With HSE06 hybrid DFT, we obtain for AgCuRb4P2 (C2/m) (C2/m-ordered, unlike-pair fraction 33%) an energy measured from that of the C2/m ordering with an unlike-pair fraction of 100% of 1.044 meV per atom.